Zr3SiO (space group Cmcm)
functional: DFT-r2SCAN
mean atomic volume: 16.5 Å^3/atom

VRhSb (space group F-43m), (110) surface, 10.6 Å film
functional: DFT (LDA)
remark: doubtful: it includes the strain energy of another functional's geometry
surface energy per unit area: 1.58 J/m²

vacancy-ordered double perovskite cesium tellurium chloride
functional: PET-MAD-S 1.6 (machine-learned potential)
E_form: -1.55 eV per atom

CrMn2Ga (110) (space group P4/mmm), 4.0 Å film
functional: DFT-PBEsol
remark: doubtful
surface energy per unit area: 1.99 J/m²

HfNbTi3C5 (space group I4mm)
functional: DFT-r2SCAN
lattice parameter a: 3.142 angstrom
cell parameter along the c axis: 22.07 angstrom
ρ_calc: 7.245 g/cm^3
mean nearest-neighbour (NN) spacing: 2.155 angstrom
minimum interatomic distance: 2.112 angstrom

ZrCuSi2 (100) (space group P4/nmm), 7.4 Å film
functional: DFT-PBEsol
remark: doubtful
electronic density of states near the Fermi level (within about 0.2 eV): 0.550 states/eV per atom

YAlGeO5 (space group Pbam), bismuth replacing germanium, 1 in 4
functional: BLYP
remark: doubtful
M_tot per cell: 0.499 μ_B
largest local spin magnetic moment μ_spin: 0.105 μ_B

Ca2YAu3 (space group Cmmm), neutral antisite gold on the yttrium sublattice, 24-atom cell
functional: HSE12s
electronic density of states near the Fermi level (within about 0.4 eV): 0.518 states/eV per atom

triclinic CaGe2O5, indium replacing germanium (site 1 of 3), 1 in 8
functional: Hartree-Fock
M_tot per cell: 1 μ_B
largest local spin magnetic moment μ_spin: 0.514 μ_B

CaNiSb2 (space group P4/nmm), neutral vacancy on the calcium sublattice, 32-atom cell, from the pure elements
functional: r2SCAN+rVV10
E_form: 3.50 eV

Pt2Ge (space group P31m), Bi substituting for Ge (site 1 of 2), 1 in 18
functional: HSEsol
electronic density of states near the Fermi level (within about 0.4 eV): 0.135 states/eV per atom

Y4Se3STe2 (space group C2)
functional: DFT-r2SCAN
mean atomic volume: 31.7 Å^3/atom